An O atom (bonded to 3 In and 1 Zn; 2.55 Å from the defect) at interstitial H (charge -1; as a hydroxyl; nearest metals Zn at 2.4 Å, Zn at 2.4 Å, Zn at 2.5 Å, In at 2.8 Å and In at 2.9 Å) in a-In–Ga–Zn–O with cation ratio In:Ga:Zn = 3:1:2 was studied in LAK on r2SCAN geometries (remark: such values missed their lab check; a learned potential made the glass; metals trap two of the electrons, and in HSE06 such forms are almost never as stable as charge +1; the sign means little, as η is near 1), where its NQCC C_Q for ¹⁷O equals -1.23 MHz.
Within HSE06 on r2SCAN geometries, an O atom (bonded to 2 In and 2 Zn; to 2 In and 1 Zn without the defect; 2.55 Å from the defect) at an O vacancy holding two H (charge 0; as two H on metals; the missing O was bonded to 1 Ga and 3 Zn; nearest metals Zn at 1.7 Å, Zn at 1.9 Å, Zn at 2.5 Å, Ga at 3.1 Å and In at 3.4 Å) in amorphous-phase InGaZnO4 (remark: such values missed their lab check; a learned potential made the glass) is found to have a NQCC C_Q for ¹⁷O of -4.05 MHz.
Within DFT-r2SCAN, an O atom (bonded to 1 In and 2 Zn; 2.67 Å from the defect) at an O vacancy (charge +2; the missing O was bonded to 1 In, 2 Ga and 1 Zn; nearest metals Zn at 2.3 Å, In at 2.6 Å, Ga at 2.8 Å, Ga at 2.9 Å and Ga at 3.1 Å) in amorphous In-Ga-Zn oxide (In:Ga:Zn = 1:3:6) (remark: such values missed their lab check; a learned potential made the glass) is found to have a NQCC C_Q for ¹⁷O of 5.99 MHz and an EFG asymmetry parameter η of 0.42.
An O atom (bonded to 4 In; 2.79 Å from the defect) at interstitial H (charge -1; as a hydroxyl; nearest metals In at 2.6 Å, In at 2.7 Å, In at 2.7 Å, In at 2.8 Å and In at 2.9 Å) in a-In–Ga–Zn–O with cation ratio In:Ga:Zn = 10:1:1 was studied in DFT-r2SCAN (remark: such values missed their lab check; a learned potential made the glass; it may ionize in a larger cell; metals trap two of the electrons, and in HSE06 such forms are almost never as stable as charge +1), where its NQCC C_Q for ¹⁷O equals 2.16 MHz and its EFG asymmetry parameter η equals 0.76.
An O atom (bonded to 1 Ga and 2 Zn; 3.33 Å from the defect) at an O vacancy (charge 0; the missing O was bonded to 3 Ga; nearest metals Ga at 1.4 Å, Ga at 1.6 Å, Ga at 3.3 Å, Zn at 3.3 Å and Zn at 3.3 Å) in a-In–Ga–Zn–O with cation ratio In:Ga:Zn = 1:3:2 was studied in DFT-r2SCAN (remark: such values missed their lab check; a learned potential made the glass), where its NQCC C_Q for ¹⁷O equals 4.47 MHz and its EFG asymmetry parameter η equals 0.75.
Within DFT-r2SCAN, an O atom (bonded to 4 Ga at 1.91 to 2.13 Å) in amorphous gallium-zinc oxide (5:1 Ga:Zn) (defect-free quenched configuration #1) (remark: such values missed their lab check; a learned potential made the glass) is found to have a NQCC C_Q for ¹⁷O of 1.60 MHz and an EFG asymmetry parameter η of 0.59.
An O atom (bonded to 3 In and 1 Ga; 2.90 Å from the defect) at interstitial H (charge -1; as a hydroxyl; nearest metals Ga at 2.4 Å, Ga at 2.5 Å, In at 2.7 Å, Ga at 2.8 Å and In at 3.0 Å) in amorphous indium-gallium oxide (3:1 In:Ga) was studied in DFT-r2SCAN (remark: such values missed their lab check; a learned potential made the glass; it may ionize in a larger cell; metals trap two of the electrons, and in HSE06 such forms are almost never as stable as charge +1; includes a lasting rearrangement of the glass; the sign means little, as η is near 1), where its NQCC C_Q for ¹⁷O equals -2.20 MHz and its EFG asymmetry parameter η equals 0.91.
Within HSE06 on r2SCAN geometries, an O atom (bonded to 3 In and 1 Ga at 1.90 to 2.30 Å) in amorphous In-Ga-Zn oxide (In:Ga:Zn = 2:3:1) (defect-free, quenched sample 2) (remark: such values missed their lab check; a learned potential made the glass) is found to have a NQCC C_Q for ¹⁷O of -2.42 MHz.
An O atom (bonded to 2 In, 1 Ga and 1 Zn; 3.68 Å from the defect) at an O vacancy holding one H (charge +1; as H on metal; the missing O was bonded to 1 In, 1 Ga and 2 Zn; nearest metals In at 1.9 Å, Zn at 2.0 Å, Zn at 2.1 Å, Ga at 2.2 Å and Ga at 3.6 Å) in a-In–Ga–Zn–O with cation ratio In:Ga:Zn = 2:1:1 was studied in LAK on r2SCAN geometries (remark: such values missed their lab check; a learned potential made the glass), where its NQCC C_Q for ¹⁷O equals -0.64 MHz.
An O atom (bonded to 1 In, 1 Ga and 2 Zn at 1.89 to 2.11 Å) in a-In–Ga–Zn–O with cation ratio In:Ga:Zn = 1:2:1 (defect-free quenched configuration #1) was studied in LAK on r2SCAN geometries (remark: such values missed their lab check; a learned potential made the glass), where its NQCC C_Q for ¹⁷O equals 1.58 MHz.
Within LAK on r2SCAN geometries, an O atom (bonded to 2 In, 1 Ga and 1 Zn; 2.79 Å from the defect) at interstitial H (charge +1; as a hydroxyl; nearest metals Zn at 2.6 Å, In at 2.8 Å, Zn at 2.8 Å, In at 2.9 Å and Ga at 3.0 Å) in amorphous In-Ga-Zn oxide (In:Ga:Zn = 5:1:3) (remark: such values missed their lab check; a learned potential made the glass; includes a lasting rearrangement of the glass) is found to have a NQCC C_Q for ¹⁷O of -2.20 MHz.
Within LAK on r2SCAN geometries, an O atom (bonded to 3 In and 1 Ga; 3.43 Å from the defect) at an O vacancy (charge +2; the missing O was bonded to 1 In and 2 Ga; nearest metals Ga at 2.6 Å, In at 2.7 Å, Ga at 2.8 Å, Zn at 3.3 Å and Ga at 3.3 Å) in a-In–Ga–Zn–O with cation ratio In:Ga:Zn = 2:1:2 (remark: such values missed their lab check; a learned potential made the glass) is found to have a NQCC C_Q for ¹⁷O of -4.04 MHz.
An O atom (bonded to 2 In, 1 Ga and 1 Zn; 3.57 Å from the defect) at interstitial H (charge -1; as a hydroxyl; nearest metals In at 2.3 Å, Zn at 2.5 Å, In at 2.6 Å, Zn at 2.8 Å and In at 2.9 Å) in amorphous In-Ga-Zn oxide (In:Ga:Zn = 4:2:3) was studied in HSE06 on r2SCAN geometries (remark: such values missed their lab check; a learned potential made the glass; metals trap two of the electrons, and in HSE06 such forms are almost never as stable as charge +1; includes a lasting rearrangement of the glass; the sign means little, as η is near 1), where its NQCC C_Q for ¹⁷O equals -2.22 MHz.
Within LAK on r2SCAN geometries, an O atom (bonded to 2 In and 2 Ga; 3.33 Å from the defect) at an O vacancy (charge 0; the missing O was bonded to 2 In and 1 Zn; nearest metals In at 1.6 Å, In at 2.3 Å, Ga at 2.8 Å, Zn at 2.9 Å and Ga at 3.4 Å) in a-In–Ga–Zn–O with cation ratio In:Ga:Zn = 3:2:1 (remark: such values missed their lab check; a learned potential made the glass) is found to have a NQCC C_Q for ¹⁷O of -2.82 MHz.
An O atom (bonded to 4 In; 2.58 Å from the defect) at an O vacancy holding two H (charge 0; as two H on metals; the missing O was bonded to 4 In; nearest metals In at 2.0 Å, In at 2.2 Å, In at 2.3 Å, In at 2.6 Å and In at 3.7 Å) in amorphous-phase In2O3 was studied in LAK on r2SCAN geometries (remark: such values missed their lab check; a learned potential made the glass), where its NQCC C_Q for ¹⁷O equals -1.09 MHz.
An O atom (bonded to 2 In and 2 Zn; 3.28 Å from the defect) at interstitial H (charge -1; as H on metal; nearest metals Zn at 1.6 Å, Zn at 1.7 Å, In at 3.0 Å, Zn at 3.3 Å and In at 3.4 Å) in amorphous indium-zinc oxide (2:1 In:Zn) was studied in LAK on r2SCAN geometries (remark: such values missed their lab check; a learned potential made the glass; usually not the lowest form at this charge), where its NQCC C_Q for ¹⁷O equals 2.38 MHz.